{"compound": "Nb6EuK2Cl18", "space_group": "#148", "method": "DFT (r2SCAN)", "net magnetic moment [μB per atom]": 0.26}
{"compound": "PtNi3", "space_group": "#47", "method": "DFT (r2SCAN)", "formation energy [eV per atom]": -0.06}
{"compound": "Rb2LiUCl6", "space_group": "Fm-3m", "method": "r2SCAN+U", "site moments (U) [μB]": 2.70}
{"compound": "Fe4Sm2Ba2O11", "space_group": "#65", "method": "r2SCAN+U", "largest spin moment within a sphere without 4f moments [μB]": 3.82}
{"compound": "MnCu2Na2S4", "space_group": "#12", "method": "hybrid DFT (HSE06)", "calculated band gap [eV]": 0.00}
{"compound": "MgCsAsO4", "space_group": "#148", "method": "DFT (r2SCAN)", "elastic constant (C11) [GPa]": 121, "elastic constant (C12) [GPa]": 45.9, "elastic constant (C13) [GPa]": 20.2, "elastic constant (C33) [GPa]": 62.6, "elastic constant (C44) [GPa]": 16.0, "elastic constant (C14) [GPa]": 1.9}
{"compound": "CaAgSb", "space_group": "P63/mmc", "method": "r2SCAN+rVV10", "nearest neighbours (Ag–Sb) [Å]": 2.71, "nearest neighbours (Ca–Sb) [Å]": 3.36}
{"compound": "MnY3O6", "space_group": "#36", "method": "r2SCAN+U", "formation energy [eV per atom]": -3.42}
{"compound": "InZnMg2", "space_group": "#123", "method": "DFT (r2SCAN)", "absorption of a small sphere in water (400 to 700 nm) [μm²/μm³]": 6.0, "absorption of a small sphere in water (700 to 1350 nm) [μm²/μm³]": 2.8}
{"compound": "6H-perovskite Ru2YBa3O9", "method": "r2SCAN shifted to the HSE06 gap", "calculated onset above band gap [eV]": 0.10, "onset of direct absorption at 10 per μm [eV]": 1.89, "direct absorption at 589 nm [per μm]": 3.3, "efficiency of an ideal solar cell 0.5 μm thick by direct absorption [%]": 25.7}
{"compound": "MnMg2GdH8", "space_group": "#164", "method": "DFT (r2SCAN)", "other spins edge below the valence band top [eV]": 0.10, "other spins edge above the conduction band bottom [eV]": 0.55}
{"compound": "GaZr4Sb", "space_group": "#124", "method": "DFT (r2SCAN)", "mean Bader basin volume (Zr) [Å³]": 19.8, "mean Bader basin volume (Ga) [Å³]": 22.9, "mean Bader basin volume (Sb) [Å³]": 27.2}